First-principles data

Crystal & Space group & Case & Theory & Remark & Result & lab value \\
\hline
PbGeP$_{2}$ & P3m1 & - & PBE+D3(BJ) & - & formation energy per atom 0.1 eV per atom & - \\
AuSn$_{2}$Sb$_{2}$ & C2/c & - & optB88-vdW & - & DOS within ~0.2 eV of E$_{F}$ 0.414 states/eV per atom & - \\
Nb$_{3}$N$_{2}$ & R-3m & - & PET-MAD-S 1.6 (machine-learned potential) & - & formation energy per atom -1.0 eV per atom & - \\
ScGe2SbS5 & P3m1 & - & LDA & doubtful: it includes the strain energy of another functional's geometry & formation energy per atom -0.8 eV per atom & - \\
InAuO & Cmme & - & GGA-PBE & - & longest In–X distance (X = first-shell neighbor) 2.403 Å & - \\
Ge$_{5}$C$_{3}$ & P3m1 & - & GGA-PBEsol & - & average volume per atom 15 Å^3/atom & - \\
ordered Ga$_{0.125}$Al$_{0.875}$As & P-4m2 & +2% biaxial strain in the (001) plane & HSE06 & - & calculated direct band gap 1.887 eV & - \\
ordered WS$_{1.5}$Se$_{0.5}$ & - & sheet, -1.5% uniaxial strain along a shortest lattice vector & GGA-PBE & doubtful & E$_{vac}$ − E$_{CBM}$ 3.4 eV & - \\
HfPbGeSiO8 & P2 & - & GGA-PBEsol & - & average volume per atom 11 Å^3/atom & - \\
Si2CGe & P-4m2 & -1% biaxial strain in the (001) plane & LDA & - & average volume per atom 14 Å^3/atom & - \\
RuSi$_{2}$ & Fm-3m & - & LDA & - & DOS within ~0.2 eV of E$_{F}$ 0.735 states/eV per atom; Fermi-surface average of v$_{F}$ 5.640 10⁵ m/s & - \\
ordered AlTe$_{0.25}$Se$_{0.25}$S$_{0.5}$ & No. 160 & - & SevenNet-0+D3(BJ) (machine-learned potential) & - & min. optical phonon freq. at Γ (imag. as negative) 23.69 cm-1 & - \\
ordered In$_{0.5}$Al$_{0.5}$P & P-4m2 & - & revTPSS & - & calculated band-gap energy 1.6 eV & In0.5Al0.5P (alloy, F-43m): smallest direct gap 2.61 eV (film, 6e+17 carriers per cm³, p-type cladding layer in laser structure, photoreflectance) \\
Zn$_{3}$Sb$_{2}$P$_{4}$ & P-43m & - & GGA-PBEsol & - & average volume per atom 23 Å^3/atom & - \\
HfZrTi$_{2}$Se$_{8}$ & P422 & - & r²SCAN & doubtful: it includes the strain energy of another functional's geometry & formation energy per atom -1.1 eV per atom & - \\
R8 elemental silicon & - & - & GGA-PBEsol & - & min. optical phonon freq. at Γ (imag. as negative) 116.3 cm-1 & - \\